Calculated properties

SrAuAg2 (R3m) / PET-OMat-S (machine-learned potential) / lowest zone-center optical phonon frequency (negative if imaginary): 45.16 cm^-1
Ba2CuO3 (Immm), Br substituting for O (next to 2 Cu), 1 in 15 / r2SCAN / substitutional energy: 2.41 eV